Computed values

When the (101) face of Ir5InGa4 (#123) (11.8 Å film) is calculated with BEEF-vdW (remark: doubtful: it includes the strain energy of another functional's geometry), the surface energy is 2.0 J/m2.